Simulation summary

[LAK on r²SCAN geometries] amorphous InGaZnO4 of low density (5.24 g/cm³), O atom (bonded to 1 In, 1 Ga and 1 Zn at 1.83 to 2.16 Å), defect-free, quenched sample 6 (remark: such values missed their lab check; a learned potential made the glass): quadrupole coupling C_Q of ¹⁷O = 4.70 MHz